Task: estimate the PBEsol result for ScTiCu₄Al₂(110) surface (No. 141) (slab thickness = 6.4 Å).
Answer: electronic density of states near the Fermi level (within about 0.2 eV) 0.607 states/eV per atom

Task: estimate the HSEsol+SOC result for Sc3HfCu2 (P4/mmm).
Answer: electronic density of states near the Fermi level (within about 0.2 eV) 0.620 states/eV per atom